Compound, System, Method, Remark, Result
"amorphous mixed oxide of indium, gallium and zinc in the atomic proportions 10:1:1", "Ga atom (neighbours O at 1.85, 1.85, 2.03 and 2.13 Å; H at 1.64 Å; nearest metal In at 3.03 Å; 1.64 Å from the defect) at an O vacancy holding one H (charge +1; as H on metal; the missing O was bonded to 3 In and 1 Ga; nearest metals Ga at 1.8 Å, In at 2.2 Å, In at 2.5 Å, In at 2.8 Å and In at 3.6 Å)", LAK ΔSCF on r²SCAN geometries, "not checked against measurements; a learned potential made the glass; the structure isn't a minimum in HSE06; without the cell's charged background, about 0.2 eV higher per unit of positive charge", core-electron binding energy shift ΔCEBE of Ga 2p from the Ga mean in the defect-free film 0.14 eV
sapphire (Al₂O₃), "pair made of a germanium atom occupying an aluminum lattice site and a lanthanum atom occupying an aluminum lattice site (Ge_Al–La_Al), charge 0, spin 1/2, about C1 symmetry, nucleus: O with 3 Al at 1.87 to 2.00 Å and 1 Ge at 2.15 Å, 2.15 Å from the atom with the most spin", PBEsol on HSE06 geometries, this charge is never the stable one, isotropic ¹⁷O hyperfine constant A_iso -42.9 MHz; A_dip(¹⁷O) (A∥ = A_iso + 2A_dip) -9.01 MHz; ¹⁷O nuclear quadrupole coupling e²Qq/h 2.09 MHz; integrated spin magnetization in the atom's Voronoi volume 0.058 electrons